A neutral vacant oxygen site (site 3 of 4) in Sc₂TaNbO₈ (P2) (24-atom cell) was studied in DFT-PBE, where its mean radial displacement of the defect's first coordination shell (positive outward) equals 0.022 Å and its largest displacement of a host atom equals 0.078 Å. Within DFT-PBE, a neutral vacant arsenic site (next to 3 Al and 1 Ga) in CuPt-ordered GaAlAs₂ (R3m) (28-atom cell) is found to have a mean radial displacement of the defect's first coordination shell (positive outward) of -0.227 Å and a largest displacement of a host atom of 0.407 Å.